DFT results

crystal, symmetry, case, functional, calculated band gap [eV]
tetragonal Ti2Nb3N5 (110), I4/mmm, 8.6 Å film, BEEF-vdW, 0.00
monoclinic La2Ni (110), C2/m, 3.5 Å film, hybrid DFT (HSE06), 0.00
tetragonal MnAlSi, I4mm, -, rVV10, 0.50
tetragonal Zr2NbIn (110), P4/mmm, 12.4 Å film, optB86b-vdW, 0.00
orthorhombic Ca6AgGa5 (010), Cmmm, 15.3 Å film, HSEsol, 0.00
monoclinic Mg2Pd2Ag3Au9, C2, -, DFT (r2SCAN), 0.00
monoclinic Ag2Al, C2/m, -, DFT (PBEsol), 0.00
tetragonal Pt5SbSi, P4/mmm, -, rev-vdW-DF2, 0.00
rhombohedral ordered Ba0.25Sr0.5Ca0.25Zr0.5Ti0.5O3, R3m, -, hybrid DFT (HSE06), 4.06
tetragonal ordered W0.5Mo0.5Pd2, P4/mmm, -, hybrid DFT (HSE06), 0.00
Mg3HfTi2N6, C2/m, -, LAK, 1.08
monoclinic Bi2AsS2 (010), C2/m, 4.0 Å film, hybrid DFT (HSE06), 1.62
Ga4SiO8, C2/m, "(110) surface, 8.5 Å film", HSEsol, 3.87
tetragonal ordered Cd0.5Zn0.5S (110), I-42d, 4.0 Å film, HSE12s, 3.52
monoclinic AgIr2Cu21, P2/m, -, HISS, 0.00
tetragonal Pt2Ag3, I4/mmm, -, HISS, 0.00
monoclinic Au4Cu2Zn3 (010), C2/m, 5.7 Å film, HISS, 0.00
tetragonal MgTi2Mo, P4/mmm, -, hybrid DFT (HSE06), 0.00
Hf2TlC, P63/mmc, -, vdW-DF2, 0.00
trigonal InAl2NAs2 (11-20), P3m1, 7.7 Å film, hybrid DFT (HSE06), 1.66
orthorhombic ordered Sn0.375Si0.125Ge0.5C, Fmm2, -, N12-SX, 2.32
monoclinic Mo2HfTaC2N2, C2/m, -, DFT (PBEsol), 0.00
tetragonal Mn2AlSi, P4/mmm, -, DFT (LDA), 0.00
tetragonal LaCuCoP2 (100), I-4m2, 7.9 Å film, DFT (r2SCAN), 0.00